First-principles data

Ruddlesden-Popper Ba4Ti3O10 ((001) film at +2% biaxial strain, space group Fmm2) was studied in GGA-PBEsol (remark: not checked against measurements), where its theoretical bandgap equals 2.45 eV.
antipolar orthorhombic (Pbca) HfO2 with N on 3.12% of the anion sites and compensating vacancies on 1.56% of the O sites (clamped to the polar phase's (001) plane at -2% biaxial strain, in its own lowest orientation, Hf32O61N2 cell) was studied in HSE06 on r²SCAN+rVV10 geometries (remark: not checked against measurements), where its theoretical bandgap (counting any defect levels) equals 4.72 eV.